Computed values

Formula; Space group; Functional; Bulk modulus [GPa]
CaFeNiAs₂; No. 119; r²SCAN; 66
ordered Hf₀.₂₅Zr₀.₇₅Al₂; No. 156; r²SCAN; 124
MgCdSe2; Pmc21; r²SCAN+rVV10; 52
Zn₂SiS₄; No. 121; r²SCAN; 51
Hf₂TiNiCu₂Al₃; No. 38; r²SCAN; 145
Y2PtSi; Amm2; r²SCAN; 98
Sc₂SnC MAX phase; -; r²SCAN; 101
C₄H₇ClN₂Na₂O₄S; No. 74; r²SCAN+rVV10; 27